* Ag<sub>2</sub>SiAs<sub>2</sub> (110) [I-42d, No. 122], 14.4 Å thick layer: r2SCAN electron affinity 4.05 eV
* Pd<sub>3</sub>Zn<sub>2</sub>O<sub>8</sub> (100) [C2/m, No. 12], 9.4 Å thick layer: PBEsol electron affinity 5.50 eV